Simulation summary

At the level of a mean-field microkinetic model on RPBE//rev-vdW-DF2 (worse than guessing on published processes), thermal RhSi ALD on MnP-structured RhSi(011) (Si termination, b < a < c) with Rh(acac)3 as the first precursor and Si₃H₈ as the second (doses: 10 Pa for 2 s then 100 Pa for 10 s, with 5 s purges, acac: acetylacetonate) (remark: this model missed its lab check; growth from the precursor alone may be false; the model has no sink for the precursor's carbon, so any that stays limits growth; no growth of RhSi; that may be false, as this functional puts deposition too far uphill; not yet steady) shows a net Rh growth per cycle (100 °C) of 0.00 atoms/nm² and a net Si growth per cycle (100 °C) of 0.00 atoms/nm².
At the level of a mean-field microkinetic model on rev-vdW-DF2 (worse than guessing on published processes), Rh growth on Rh(111) by thermal ALD with successive exposures to Rh(hexafluoroacetylacetonate)(CO)₂, HI and H₂ (doses: 10 Pa for 2 s then 100 Pa for 10 s then 100 Pa for 10 s, with 5 s purges, hfac: hexafluoroacetylacetonate) (remark: this model missed its lab check; the model has no sink for the precursor's carbon, so any that stays limits growth; by-products leave only because the model's crowding weakens their binding; self-limited growth) shows a net Rh growth per cycle (200 °C) of 2.2 atoms/nm².